| formula | space group | case | theory | result |
|---|---|---|---|---|
| ordered In₀.₆Al₀.₄P₀.₈Sb₀.₂ | Cm | - | PBEsol | effective mass of electrons 0.09 m0 |
| Ge2SiC | P3m1 | (11-20) surface, 7.1 Å film | r2SCAN | surface formation energy 0.76 J m⁻² |